First-principles data

otherwise adsorbate-free GaAs(110) surface, reaction CH3* + H* → CH4(g) (recombinative desorption) at two bonded surface atoms (Ga-CH3 and Bi-H), 1.35 nm² simulation cell; r²SCAN+rVV10; transition-state interatomic distance of the C–H bond made in the reaction: 1.62 angstrom; TS bond length of the Ga–C bond that is cleaved: 2.14 angstrom; TS bond length of the Bi–H bond that is cleaved: 2.13 angstrom; lower bound on the imaginary frequency of the transition state: 1054 cm⁻¹